{"compound": "decomposition of surface-bound CF₃C(O)CC(O)O to surface-bound CF₂C(O)CC(O)O and fluorine adatom on Cu(111)", "method": "rev-vdW-DF2", "remark": "not checked against measurements", "ΔE of reaction with adsorbates at infinite separation [eV]": 0.66}
{"compound": "the aqueous cleavage of the Si-Si bond of SiH2(OH)-Si(SiH3)(GeH3)2 (a cluster model of SiGe) by water", "system": "3 further explicit waters, in pure water, an alternative to the lowest path found, associative path", "method": "LC-ωPBE-D3(BJ)/SMD//B3LYP-D4", "remark": "this method missed its lab check", "maximum Gibbs energy rise from the reactants or any minimum to a later transition state at 25 °C [kJ/mol]": 99.1}
{"compound": "bare wurtzite ZnO(10-10)", "system": "ordered monolayer of the phosphonic acid C4H11O3P (R-PO(OH)2 → RPO3H* + H*, R = butyl, H* on a surface anion)", "method": "optB88-vdW on rev-vdW-DF2 geometries", "remark": "this kind of calculation missed its lab check; at one density or more, a proton has passed between the heads, so the equation gives their average form; at one density or more, protons moved, so the layer isn't quite the equation's product", "surface coverage that minimizes the energy per molecule (out of 2.39, 2.98 and 3.98) [molecules/nm²]": 2.39}
{"compound": "cyclo[C(CH2CH3)(SiH2)CHCHCHCH] adsorbed on Ni-terminated δ-Ni2Si(100) (axes b < a < c)", "method": "rev-vdW-DF2", "shortest Si-Ni distance (adsorbate Si, surface Ni) [Å]": 2.28, "shortest bond from adsorbate Si to surface Si [Å]": 2.81, "shortest H-Ni distance (adsorbate H, surface Ni) [Å]": 1.65, "shortest C-Ni distance (adsorbate C, surface Ni) [Å]": 2.08, "longest C-C bond length in the adsorbate [Å]": 1.57, "adsorbate C–Si bond length [Å]": 1.94}
{"compound": "gaseous ZrCl3(NSi2H6)", "system": "name: trichloro(disilylamido)zirconium", "method": "ωB97X-D3(BJ)", "shortest center-to-ligand Zr-Cl distance [Å]": 2.329, "center-to-ligand d_max(Zr–Cl) [Å]": 2.343, "internuclear separation R(Zr–N) [Å]": 2.001, "min ∠Cl-Zr-Cl [degrees]": 108, "largest ∠Cl–Zr–Cl [degrees]": 115, "smallest ∠(Cl–Zr–N) [degrees]": 101}
{"compound": "HfO₂:Er (Pca2₁, 6.25% cation-site substitution, 1.56% of O sites vacant for charge balance)", "system": "stress-free, single Hf₃₀Er₂O₆₃ special quasirandom structure, collective polarization reversal through the nonpolar tetragonal intermediate", "method": "r2SCAN+rVV10", "remark": "the tetragonal structure is distorted", "average displacement of the anions with respect to the cations [Å]": 0.539, "effective charge of an anion over its travel [e]": -1.95}
{"compound": "zinc-blende GeSi", "system": "Ge-site Cu (Cu_Ge), ordered host, 1×10²⁰ defects per cm³ in charge state -1, excluding free-carrier scattering", "method": "r2SCAN + T-matrix and Boltzmann transport", "remark": "this method missed its lab check on dopants that give free carriers; rough, as its electronic state depends on the k-points; the real, disordered material conducts heat much less well; sensitive to a small gap between the defect's levels", "average defect scattering rate of 0.5 THz phonons from mass contrast alone [ns⁻¹]": 0.00015, "average defect scattering rate of 1 THz phonons from mass contrast alone [ns⁻¹]": 0.0026, "average defect scattering rate of 1.5 THz phonons from mass contrast alone [ns⁻¹]": 0.015, "average defect scattering rate of 2 THz phonons from mass contrast alone [ns⁻¹]": 0.063, "average defect scattering rate of 3 THz phonons from mass contrast alone [ns⁻¹]": 0.91, "average defect scattering rate of 4 THz phonons from mass contrast alone [ns⁻¹]": 1.8}
{"compound": "Si-terminated CoSi₂(111) with one Si atom in the surface plane replaced by Zr", "method": "BEEF-vdW on rescaled rev-vdW-DF2 geometries", "remark": "the same calculation in rev-vdW-DF2 missed its lab check on pure metals; the thin clean slab is slightly more stable with its upper planes slid", "E_sub (Zr replacing Si, solid Zr and Si as references) [eV]": 0.06, "segregation energy E_seg with respect to the same type of site at a depth of 6.1 Å (negative if this site is favoured) [eV]": -0.48}
{"compound": "cluster of 6 Ir atoms on Mo(110)", "system": "not reacted with the substrate", "method": "RPBE", "remark": "the same calculation in r2SCAN+rVV10 missed its lab check", "energy of the heaped or upright form less the flat-lying form [eV]": 2.79}
{"compound": "α-SnO", "system": "Sn-site Ta (Ta_Sn)", "method": "r2SCAN+rVV10", "distance between Ta and its nearest neighbor O in the +2 charge state [Å]": 1.96, "Ta displacement from the ideal lattice site, charge state +2 [Å]": 0.30}
{"compound": "silicon (amorphous, hydrogenated, 10 at.% H, cell formula H₁₂Si₁₀₈)", "system": "reaction Si-Si + H2 → Si-H + H-Si of one molecule with one Si-Si bond, one 2.37 Å Si–Si′ bond selected for low TS energy, attacked Si with 4 Si nearest neighbors, leaving Si′ with 4, ∠Si–Si′–Si = 84°, 121°, 131° from this bond", "method": "r2SCAN+rVV10", "remark": "a learned potential made the glass; some cells of the glass have a lower form", "ZPE correction to the energy of the unreacted molecule next to the bond (relative to the free gas and bare glass) [eV]": 0.08, "ΔZPE of reaction (vs. free molecule + bare glass) [eV]": 0.15}
{"compound": "cubic AlRu", "space_group": "Pm3̄m", "system": "step (edge ∥ [011]) on the (100) surface (Al termination), unreconstructed, one layer high, from the vicinal (6 -1 1) surface with terraces 12.6 Å wide, third lowest-energy edge termination in PBEsol at midway chemical potentials, whose least coordinated atom is Al with 7 neighbours, with 1 fewer Al atom per period than the crystal and its terraces would have", "method": "RPBE on rescaled PBEsol geometries", "remark": "the same calculation in r2SCAN+rVV10 missed its lab check", "step formation energy per period at chemical potentials midway between the elemental limits [meV]": 1920, "step energy per unit length at chemical potentials midway between the pure-element limits [meV/Å]": 449.4, "step formation energy per period in the Ru-rich limit (μ_Ru of pure Ru) [meV]": 1290, "step formation energy per period in the Al-rich limit (μ_Al of pure Al) [meV]": 2549}